DFT results

compound & symmetry & theory & result & measured \\
\hline
cupric oxide & P4/nmm, No. 129 & rev-vdW-DF2 & ρ 5.587 g/cm³; mean nearest-neighbour distance 1.946 Å; length of lattice vector a 3.840 Å; lattice parameter c 3.207 Å; mean bond length between the Cu site and its 4 nearest neighbours 1.946 Å & CuO (tenorite, C2/c): density 6.4 g/cm³ \\
Zr$_{4}$InAlN$_{2}$ & P$\bar{6}$m2, No. 187 & PBE & density of states within about 0.2 eV of the Fermi energy 0.375 states/eV per atom & - \\
ilmenite-type manganese metastannate & - & HSE06 & calculated E$_{g}$^dir 2.448 eV; largest local spin magnetic moment μ$_{spin}$ 4.572 μB & - \\
Na2ZnSiSe4 & P-3m1 & PBE+D3(BJ) & ρ 3.913 g/cm³; mean nearest-neighbour distance 2.584 Å; length of lattice vector a 3.673 Å; lattice parameter c 16.54 Å; mean bond length between the Na site and its 2 nearest neighbours 2.691 Å & - \\